Within ωB97M-V/SMD//B3LYP-D4, the aqueous cleavage of the Sn-O bond of Sn(OH)3-OSn(OH)2CH3 (a cluster model of a tin-oxo resist) by HF (3 further explicit waters, etchant at 1 mol/L, a path on which the metal first binds the new group) (remark: this method missed its lab check; includes the metal's uptake of water; the metal may hold too few waters; forms with a further bridge, which can be much lower, were left out) is found to have a ΔE_elec of the reactant complex vs. separated reactants of -132.6 kJ/mol, a ΔEel(separated reactants → TS1, Sn–F formation + H transfer) of -82.4 kJ/mol, an Eel(intermediate) − Eel(separated reactants) with the bond intact and a new non-H2O ligand on the metal of -160.1 kJ/mol, an electronic energy ΔE of the second TS (rupture of the Sn–O bond) measured from the separated reactants of -117.2 kJ/mol and an electronic energy of the exit-channel complex relative to the separated-reactant asymptote of -137.3 kJ/mol.

Within r2SCAN+rVV10 with HSE06 band edges, Pt on Al's site in In3AlAs4 (P-43m) (an ordered alloy) (remark: a lower state may be missing) is found to have a zero-phonon energy for electron capture at a centre of charge +1 of 0.63 eV, a lattice relaxation energy for electron capture by the +1 charge state of 0.09 eV and an emission FWHM at room temperature for electron capture in charge state +1 of 0.16 eV.